{"compound": "pristine iridium (111) substrate", "system": "surface Ir atom (bonded to 9 Ir, and to Si of the adsorbate; 0.1 Å above the adsorbate-free surface's top heavy atom; one of 2 alike) beside reacted SiH2I2 (split into SiH (on Ir), H (on Ir) and 2 × I (on Ir)), θ = 0.98 nm⁻²", "method": "r2SCAN ΔSCF on r2SCAN+rVV10 geometries", "remark": "its lab check passed, but had no case like this; other products may be lower", "EB(Ir 4f7/2) (EF = 0, calibrated to one experimental line) [eV]": 60.38, "XPS chemical shift of Ir 4f7/2 from the substrate component [eV]": -0.43, "Ir 4f7/2 CLS in the initial-state approximation, relative to the substrate peak [eV]": -0.56, "Ir 4f7/2 core-level shift from the substrate line (final-state part only) [eV]": 0.13}